Simulation summary

We ran r²SCAN on Al$_3$BC in P6$_3$/mmc and found that its calculated band gap is 0.70 eV.

We ran r²SCAN+D4 on Li2H4SeO6 in C2/m and found that its calculated band gap is 3.47 eV.